Calculated properties

Ta2O5 (Pmmn)
functional: PBE
remark: doubtful: it includes the strain energy of another functional's geometry
energy relative to the Pbam structure: -59.48 meV/atom

zinc silicate-II
functional: PBEsol
energy relative to the Pbam structure: -113.1 meV/atom